Calculated properties

- monoclinic C3NbRuW [Cm]: HSEsol average DOS within approximately ±0.2 eV of the Fermi level 0.193 states/eV per atom
- trigonal Co4FePd [P3m1]: AM05 average DOS within approximately ±0.2 eV of the Fermi level 1.132 states/eV per atom, spin polarization near the Fermi level -68.17 %, maximum local spin moment 2.415 μB
- tetragonal AsLa2Se [P4/mmm]: LDA (VWN) average DOS within approximately ±0.2 eV of the Fermi level 0.427 states/eV per atom, average electron speed at the Fermi level 6.083 10⁵ m/s
- Si3C2 [Cm], -0.8% biaxial strain in the (001) plane: HSE06 average DOS within approximately ±0.2 eV of the Fermi level 0.111 states/eV per atom, E(ε) − E(0) 1.471 meV atom⁻¹, ⟨σ∥⟩ (tension positive) -2.558 GPa
- tetragonal AlPtRhTi [I-4m2]: SCAN (remark: doubtful: the average over energy may be far from the value at the Fermi level itself, and can even change the other way) average DOS within approximately ±0.2 eV of the Fermi level 0.274 states/eV per atom
- tetragonal AgGa2Zr [P4/mmm]: r2SCAN+SOC average DOS within approximately ±0.2 eV of the Fermi level 0.332 states/eV per atom, average electron speed at the Fermi level 6.773 10⁵ m/s
- trigonal AlCu2Ga2 [P-3m1]: PBEsol average DOS within approximately ±0.2 eV of the Fermi level 0.366 states/eV per atom, Drude plasma energy ħω_p averaged over directions 7.310 eV, in-plane Drude plasma frequency 7.117 eV, c-axis unscreened plasma energy 7.683 eV, direction-averaged ρλ 9.167 10⁻¹⁶ Ω m², basal-plane ρλ 9.776 10⁻¹⁶ Ω m²
- tetragonal CaMgSn [P4/nmm]: SCAN average DOS within approximately ±0.2 eV of the Fermi level 0.126 states/eV per atom
- monoclinic AgGeS2Se [C2/m], +3% biaxial strain in the (001) plane, other dimensions held: HSE06+D3(BJ) average DOS within approximately ±0.2 eV of the Fermi level 0.428 states/eV per atom, E(ε) − E(0) 10.25 meV atom⁻¹, ⟨σ∥⟩ (tension positive) 2.310 GPa
- hexagonal CaNi3Zn2 [P6/mmm]: TASK average DOS within approximately ±0.2 eV of the Fermi level 0.509 states/eV per atom
- Sc5Co4Ni [P4/mmm], +2.4% uniaxial strain along [100]: r2SCAN average DOS within approximately ±0.2 eV of the Fermi level 0.392 states/eV per atom, spin polarization near the Fermi level 25.85 %, maximum local spin moment 1.163 μB, E(ε) − E(0) 4.688 meV atom⁻¹, applied uniaxial stress (σ > 0 for tension) 4.045 GPa
- tetragonal NbRuZr [I4mm], on the lattice of TaNbRu: r2SCAN average DOS within approximately ±0.2 eV of the Fermi level 0.413 states/eV per atom, average electron speed at the Fermi level 6.260 10⁵ m/s